Calculated properties

[PBE0-D3(BJ) on r2SCAN+rVV10 geometries] As2Se3 (amorphous), reaction As-Se + HF → As-F + H-Se of one molecule with one As-Se bond, at a typical As–Se–As linkage of 94°, breaking bond 2.41 Å, target As bonded to 3 Se, leaving Se to 2 As (remark: a learned potential made the glass; the highest of 2 saddles): calculated zone-centre energy gap of the cell at the reaction's saddle point = 2.42 eV
[rev-vdW-DF2] NbI5(ads) → NbI4(ads) + I(ads) on Si-terminated NbSi2(10-12), N(CH3)2-precovered at 3.3 nm⁻², slab cell with a surface area of 1.53 nm² (remark: the barrier may be too high, as the path starts above the reactants' lowest state; the saddle has no imaginary mode on a rigid slab; the surface itself rearranges; the layer rearranges into a higher form than its reference, and a lower one may exist; the search may have missed a lower arrangement of the layer): r(Nb···I) of the scissile bond in the transition structure = 3.59 Å, net adsorbate charge at the transition state from Bader analysis = -0.87 e, zero-point vibrational energy correction to the forward reaction barrier = -0.01 eV
[LAK on r2SCAN geometries] amorphous Ga-Zn oxide (Ga:Zn = 2:1), O atom (bonded to 2 Ga and 1 Zn; to 2 Ga without the defect; 3.61 Å from the defect) at an O vacancy (charge 0; the missing O was bonded to 2 Ga and 1 Zn; nearest metals Ga at 1.5 Å, Ga at 1.6 Å, Zn at 3.3 Å, Ga at 3.3 Å and Ga at 3.5 Å) (remark: such values missed their lab check; a learned potential made the glass): ¹⁷O quadrupole coupling constant (C_Q) = 5.79 MHz
[r²SCAN] amorphous indium-zinc oxide (5:1 In:Zn), O atom (bonded to 4 In; 2.30 Å from the defect) at an O vacancy (charge +2; the missing O was bonded to 3 In; nearest metals In at 2.3 Å, In at 2.5 Å, In at 3.0 Å, In at 3.6 Å and In at 3.7 Å) (remark: not checked against measurements; a learned potential made the glass; includes a lasting rearrangement of the glass; without the cell's charged background, about 0.2 eV higher per unit of positive charge; with the core hole its sign may differ): initial-state contribution to the O 1s binding energy shift from the average over O atoms in the defect-free film = 0.31 eV, initial-state O 1s core-level shift (CLS) from the same atom's binding energy in the pristine structure = -0.17 eV
[rev-vdW-DF2] the reaction Ti(CH3)Cl3* → Ti(CH3)Cl2* + Cl* on Al-terminated Al3Ti(110) precovered with 7.1 CH3 per nm², 1.4 nm² cell (remark: this method missed its lab check on clean surfaces' barriers; an adsorbed state may be short-lived; the layer has a lower arrangement that the search missed; the surface itself rearranges; the layer rearranges into a higher form than its reference, and a lower one may exist; the search may have missed a lower arrangement of the layer; the layer is metastable; a lower path may have been missed; only an estimate, as no saddle converged): energy barrier for the surface reaction from the adsorbed initial state = 1.59 eV
[r2SCAN+rVV10 on rescaled r2SCAN geometries] WN (tungsten mononitride) in Pm-3m, interstitial O, ground-state site, O displaces host N from its site, 4-fold W coordination, ejected N off the lattice, O from gaseous O2 (remark: not checked against measurements; the lowest interstitial has a host atom off its site, which may take a high barrier to reach; in the undisturbed crystal it would dissolve less, bind to vacancies much more strongly and perhaps move faster): E_sol (no ZPE) = -2.27 eV, heat of solution with the ZPE correction calculated in r2SCAN = -2.24 eV
[r²SCAN] β-Ga2O3 in C2/m, Li on Ga's site next to N on O's site, charge +3, on the O site with 3 Ga at 1.84 to 1.94 Å and the Ga site with 4 O at 1.84 to 1.87 Å (remark: such values missed their lab check, which had only other elements): initial-state shift in Ga 2p core-electron binding energy (ΔCEBE) from its perfect-crystal value, for a single atom 2.7 Å from the defect center = 1.75 eV, initial-state shift in Ga 2p core-electron binding energy (ΔCEBE) from its perfect-crystal value, for a single atom 3.0 Å from the defect center = 1.27 eV, initial-state shift in Ga 2p core-electron binding energy (ΔCEBE) from its perfect-crystal value, for a single atom 3.2 Å from the defect center = 1.31 eV, initial-state shift in Ga 2p core-electron binding energy (ΔCEBE) from its perfect-crystal value, for a single atom 3.3 Å from the defect center = 0.52 eV, initial-state shift in Ga 2p core-electron binding energy (ΔCEBE) from its perfect-crystal value, for a single atom 3.4 Å from the defect center = 1.33 eV, initial-state shift in Ga 2p core-electron binding energy (ΔCEBE) from its perfect-crystal value, for a single atom 3.7 Å from the defect center = 1.43 eV
[HSE06 on r2SCAN geometries] amorphous In-Ga-Zn oxide (In:Ga:Zn = 4:1:1), Ga atom (bonded to 4 O; 3.91 Å from the defect) at an O vacancy with one H 4.1 Å away (charge -1; as H on metal; the missing O was bonded to 3 In and 1 Ga; the metals nearest to the vacant site are In at 1.6 Å, In at 1.7 Å, In at 2.5 Å, In at 3.3 Å and In at 3.4 Å) (remark: such values missed their lab check; a learned potential made the glass; it may ionize in a larger cell; metals trap two of the electrons, and in HSE06 such forms are almost never as stable as charge +1): ⁷¹Ga quadrupolar coupling constant C_Q = -12.7 MHz
[r2SCAN + one-dimensional multiphonon theory with HSE06 coupling] MgO (magnesium oxide), Pt dopant on a Mg site, M_tot = 0 μ_B at q = +2, M_tot = 1 μ_B at q = +1 (remark: the carrier changes its orbital on the way; from an extrapolated curve; other routes probably dominate; such values missed their lab check badly, and real capture can be far faster): electron capture cross-section σn at 300 K via direct multiphonon emission, defect charge q = +2 before capture = 4.5e-18 cm²
[PBEsol on rescaled r2SCAN geometries] RuAl in Pm-3m, free-standing 4.01 nm thick (110) film, 19 atomic layers (remark: a slightly lower magnetic state may exist): N(EF) = 0.835 states/(eV atom)
[PBEsol on r2SCAN geometries] TiN(001)/m-ZrO2(010)/TiN(001) stack, Al on Zr's site (2.4 Å into the monoclinic ZrO2(010) from the electrode's outer plane; nearest its centre are Al at 0.0 Å, O at 1.8 Å and O at 1.9 Å) in a stack (remark: atoms' shifts narrowly missed their lab check; one small model of the interface; the stack has a lower, rebuilt form; includes a wider rearrangement of the stack; the stack's own moments are left out): defect-induced Ti 2p core-level binding energy shift (initial-state approximation, mean of 2 atoms at 3.1 Å from the defect centre) = -0.03 eV, defect-induced initial-state Zr 3d CLS of a single atom at 3.1 Å from the centre of the defect = -0.05 eV, defect-induced Ti 2p XPS binding energy shift in the initial-state approximation for the one atom of the lower-valued of 2 types located 3.2 Å from the center of the defect = -0.01 eV, defect-induced Ti 2p XPS binding energy shift in the initial-state approximation for the one atom of the higher-valued of 2 types located 3.2 Å from the center of the defect = 0.10 eV, defect-induced initial-state O 1s CLS of a single atom at 3.4 Å from the centre of the defect = -0.07 eV, defect-induced initial-state Zr 3d CLS of a single atom at 3.6 Å from the centre of the defect = 0.10 eV
[LAK] N on O's site in a stack of amorphous Al2O3 between Ru(0001) electrodes, 5.6 Å from the electrode's outer plane at interface 1, in the amorphous Al2O3, at a site bonded to 3 Al, 10.5×10¹³ per cm² (remark: one site in one model; includes a wider rearrangement of the stack; far spins add noise; not checked against measurements): formation energy with the electron reservoir at the electrode Fermi level and N2 and O2 molecules as the atomic reservoirs = 4.89 eV
[DD-PBE0 on HSE06 geometries] HfZrO4 (HZO) in Pc, defect pair of interstitial H and a Sc dopant on a Hf site, polar orthorhombic, layer-by-layer Hf/Zr ordering on (001), defect charge -1, total spin 1/2, defect point group ≈ C1 (remark: this charge is never the stable one): total net spin on hydrogen atoms = 0.19 electrons, total net spin on hafnium atoms = 0.09 electrons, total net spin on oxygen atoms = 0.27 electrons, total net spin on scandium atoms = 0.00 electrons, total net spin on zirconium atoms = 0.45 electrons
[PBEsol (partly with r2SCAN force constants) + T-matrix and Boltzmann transport] 3C-SiC in F-43m, Re on C's site, charge +1, 2 unpaired electrons, Re relaxed off the site, no free-carrier scattering, 1e20 defects/cm³ (remark: the same calculation in r2SCAN missed its lab check on dopants that give free carriers; the defect's scattering is probably a little low; leaves out scattering by the defect's spin or reorientation; from a small supercell, whose images affect the defect strongly): average phonon-defect scattering rate at 2 THz due to force-constant changes only = 0.22 ns⁻¹, average phonon-defect scattering rate at 3 THz due to force-constant changes only = 1.3 ns⁻¹, average phonon-defect scattering rate at 4 THz due to force-constant changes only = 5.6 ns⁻¹, average phonon-defect scattering rate at 6 THz due to force-constant changes only = 74 ns⁻¹, average phonon-defect scattering rate at 8 THz due to force-constant changes only = 180 ns⁻¹, average phonon-defect scattering rate at 12 THz due to force-constant changes only = 150 ns⁻¹
[r²SCAN] wurtzite GaN in P63mc, Zn on Ga's site next to a vacancy of N, charge 0 (remark: the vacancy's electrons may be shared out unevenly): average net Bader charge of 3 gallium atoms at a distance of 2.4 Å from the defect centre = 1.21 e, average net Bader charge of 3 nitrogen atoms at a distance of 2.5 Å from the defect centre = -1.59 e, average net Bader charge of 5 nitrogen atoms at a distance of 3.3 Å from the defect centre = -1.60 e, average net Bader charge of 3 gallium atoms at a distance of 4.0 Å from the defect centre = 1.61 e, Bader charge on a single N atom at 4.1 Å from the defect centre = -1.61 e
[RPBE//rev-vdW-DF2] splitting of surface-bound HCOOH into surface-bound HCOO and H on the molybdenum (110) surface already carrying 2.3 ethylcyclopentadienyl ligands per square nanometer, slab cell with a surface area of 1.75 nm² (remark: not checked against measurements): reaction energy with each species adsorbed separately = -0.64 eV
[LAK on r2SCAN geometries] amorphous gallium-zinc oxide (1:2 Ga:Zn), O vacancy holding one H (charge 0; as H on metal; the missing O was bonded to 1 Ga and 3 Zn; nearest metals Ga at 2.0 Å, Zn at 2.0 Å, Zn at 2.5 Å, Zn at 2.5 Å and Zn at 2.8 Å) (remark: not checked against measurements; a learned potential made the glass; this form is never the stable one in HSE06): root-mean-square width of the entire electron spin resonance spectrum arising from indium, gallium and hydrogen hyperfine interactions = 1.8 mT, square root of the second central moment of the full EPR spectrum due to In, Ga and H hyperfine interactions without the nucleus contributing most = 0.9 mT, spin participation number divided by the number of atoms in the cell (N ≈ 160) = 0.042
[LC-ωPBE-D3(BJ)/SMD//B3LYP-D4 with no outer waters] aqueous conversion of [Ce(C4H5O6)(H2O)6]²⁺ (square antiprismatic, doublet, ligand bound by 1 alcohol OH and 1 carboxyl O, protonated at alcohol O, carboxyl O and coordinated alcohol O) to [Ce(C4H5O6)(H2O)8]²⁺ (tricapped trigonal prismatic, doublet, ligand bound by 1 carboxyl O, protonated at alcohol O ×2 and carboxyl O), balanced by liquid water; ligand, in any protonation state: L-tartrate (remark: not checked against measurements): change in standard Gibbs free energy at 25 °C = 23.3 kJ mol⁻¹
[r2SCAN molecular dynamics] reconstructed clean monoclinic HfO2(001) in which each replaced O then gave way to 2 Cl, at 0.9 per nm², recoil ejection of Cl from the surface, individual trajectory of chlorine recoiling perpendicularly outward from the very top of the slab, initial kinetic energy 6.837 eV, 1 Cl–Hf bond to the surface, 0 K, 1.06 nm² cell (remark: the fragment may still share charge with the slab where its flight was stopped): potential energy change ΔV at 82.98 fs along the trajectory = 4.94 eV
[B3LYP-D4/C-PCM with 12 explicit outer waters] GeCl2(OH)⁻ (aq), trigonal-pyramidal coordination, total spin 0: Ge–Cl bond length (avg.) = 2.423 Å, mean Ge–O(hydroxo) distance = 1.860 Å, number of hydrogen bonds donated to outer-sphere water molecules = 1, count of accepted hydrogen bonds from outer-sphere water = 4
[harmonic transition-state theory on rev-vdW-DF2] the reaction Ru(dmpd)2* → Ru(CH3C(CH)CHC(CH2)CH3)(dmpd)* + H* on Ru(0001) precovered with 10.1 H per nm², 1.59 nm² cell, dmpd: 2,4-dimethylpentadienyl (remark: this method missed its lab check on clean surfaces' barriers; the search may have missed a lower arrangement of the layer; may be too fast, as any rise to the separated fragments isn't counted): log10(k1/s⁻¹), forward step, T = 200 °C = 11.1, log10(k1/s⁻¹), forward step, T = 300 °C = 11.5, log10(k1/s⁻¹), forward step, T = 400 °C = 11.8
[rev-vdW-DF2] splitting of adsorbed H2 into 2 adsorbed hydrogen atoms on the iridium (211) surface bearing 2.2 acetylacetonate groups per square nanometer, 1.82 nm² cell, acac: acetylacetonate (remark: this method missed its lab check on clean surfaces' barriers; the saddle is mainly another motion than the bond's breaking): reverse barrier referenced to the products adsorbed separately = 1.03 eV, transition-state energy relative to the gas-phase reactant = 0.09 eV
[PBEsol] non-centrosymmetric orthorhombic Pca21 HfO2 with Se on 6.25% of the anion positions, Hf32O60Se4 cell at its equilibrium lattice parameters (remark: not checked against measurements): mean optical dielectric constant = 5.82
[r2SCAN on HSE06 geometries] antiferrodistortive strontium titanate, defect pair of a Sc dopant on a Ti site and a Na dopant on a Sr site, charge -1, spin 1/2, about C1 symmetry, nucleus: Na with 9 O at 2.52 to 2.89 Å, part of the defect, 2.74 Å from the atom with the most spin (remark: this charge is never the stable one; some of the distortion may be the host's own; the isotropic part lacks core polarization): isotropic hyperfine constant A_iso of ²³Na = -3.89 MHz, ²³Na axial hyperfine parameter b (with A∥ = a + 2b) = 0.55 MHz